Simulation summary

Formula & Symmetry & System & Functional & Remark & Total spin magnetic moment of the cell [μB] & Largest atomic spin magnetic moment [μB] \\
\hline
Ga$_4$AlP$_3$As$_2$ & R3m, No. 160 & substitutional Cd impurity at the Ga site (Cd$_{\mathrm{Ga}}$) (site 1 of 4), 1 in 16 & HSE06 & doubtful & 0.000 & 0.000 \\
AgZn$_2$GaSe$_4$ & Pm, No. 6 & substitutional Sn impurity at the Ga site (Sn$_{\mathrm{Ga}}$), 1 in 4 & MS1 & - & 0.986 & 0.184 \\